With PBEsol, we obtain for Mg3Cd3S4Se2 in P3m1 a mh* (harmonic average over directions) of 0.454 m_0.
With AM05, we obtain for AgPbI₃ in Cmcm a mh* (harmonic average over directions) of 0.556 m_0.
Calculations on 4H-GeC in P63mc with r2SCAN yield a mh* (harmonic average over directions) of 0.436 m_0.
Calculations on B2 SrO with LDA (remark: doubtful) yield a mh* (harmonic average over directions) of 0.702 m_0.